DFT results

YCo2CP (#63) / r²SCAN / electric field gradient Vzz at Y 5.24 ×10²¹ V/m² / EFG asymmetry parameter η at the Y site 0.57 / electric field gradient Vzz at Co 2.41 ×10²¹ V/m² / EFG asymmetry parameter η at the Co site 0.85 / size of the Co NMR quadrupolar coupling CQ 24.5 MHz / maximum cobalt nuclear quadrupole resonance (NQR) frequency 4.85 MHz
C20H28Br2N8 (#2) / r²SCAN+rVV10 / electron effective mass 3.30 mₑ